First-principles data

Cu₃Au₃Ti₂ZrHf₃ (#35) by r2SCAN+rVV10 => DOS near EF (about ±0.4 eV) 0.513 states/eV per atom, HfTiAuCu–HfZrAuCu mixing energy (P4mm endmembers as reference) 9.267 meV/atom
Ga₄InMgS₈ (#216), -3% [111] uniaxial strain, lateral dimensions fixed by MVS => DOS near EF (about ±0.4 eV) 0.165 states/eV per atom
FeMn (#59) by DFT-HSE06 => DOS near EF (about ±0.4 eV) 0.800 states/eV per atom
TaNb5C3 (Cm) by HISS => DOS near EF (about ±0.4 eV) 0.305 states/eV per atom, Nb₂C–Ta₂C mixing energy (P-31m endmembers as reference) -1.964 meV/atom
IrPt3Sn8 (Pm-3m) by DFT-r2SCAN (remark: doubtful) => DOS near EF (about ±0.4 eV) 0.333 states/eV per atom, PtSn₂–IrSn₂ mixing energy (Fm-3m endmembers as reference) -20.59 meV/atom
AuRhHf₄ (#123) by DFT-HSE06 => DOS near EF (about ±0.4 eV) 0.443 states/eV per atom
AuAgTa₁₀ (#12) by DFT (LDA) => DOS near EF (about ±0.4 eV) 0.963 states/eV per atom
SrCa3Sb8 (Cm) by DFT-r2SCAN => DOS near EF (about ±0.4 eV) 0.267 states/eV per atom, Hill-averaged shear modulus GH 20.85 GPa, E_VRH 52.28 GPa, highest Γ-point phonon frequency of the simulation cell 187.8 cm-1, SrSb₂–CaSb₂ mixing energy (P21/m endmembers as reference) 4.962 meV/atom, Poisson's ratio from the Hill-averaged bulk and shear moduli 0.254
Pb₂SnGeSe₈ (#10) by rVV10 => DOS near EF (about ±0.4 eV) 0.439 states/eV per atom, highest Γ-point phonon frequency of the simulation cell 207.0 cm-1
Zn₂MgSrGe₂ (#12) by r2SCAN+D3(BJ)-ATM => DOS near EF (about ±0.4 eV) 0.131 states/eV per atom
AuPt₂La (#12) by WC => DOS near EF (about ±0.4 eV) 0.363 states/eV per atom
MoW3Ir2Cu2 (C222) by r2SCAN+SOC => DOS near EF (about ±0.4 eV) 0.844 states/eV per atom, W₂IrCu–Mo₂IrCu mixing energy (I4/mmm endmembers as reference) -2.282 meV/atom
EuNaS₂ (#166) by DFT-PBEsol => DOS near EF (about ±0.4 eV) 1.288 states/eV per atom, degree of spin polarisation around EF 97.74 %, highest spin moment of any atom 6.334 μ_B
Y10ZnIn (I4/mmm) by DFT-HSE06 => DOS near EF (about ±0.4 eV) 1.127 states/eV per atom, Y₅Zn–Y₅In mixing energy (P4/mmm endmembers as reference) 4.166 meV/atom
Pt₂Ta (#63) by DFT (LDA) => DOS near EF (about ±0.4 eV) 0.498 states/eV per atom
Zn₂Ag₄CaSr₅ (#12) by DFT-PBEsol => DOS near EF (about ±0.4 eV) 0.738 states/eV per atom, Hill-averaged shear modulus GH 16.09 GPa, E_VRH 41.47 GPa, highest Γ-point phonon frequency of the simulation cell 160.0 cm-1, Ca₃Ag₂Zn–Sr₃Ag₂Zn mixing energy (Cmmm endmembers as reference) 7.394 meV/atom, Poisson's ratio from the Hill-averaged bulk and shear moduli 0.289